Calculated properties

crystal	symmetry	theory	volume [Å³/atom]
Mo3NbTe8	No. 6	PBE+D3(BJ)	24.4
Cd4TeS3	No. 215	Stillinger-Weber (force field)	27.0
L10 PtPd	No. 123	r²SCAN	15.1
CoFe2	No. 69	GGA-PBE	11.5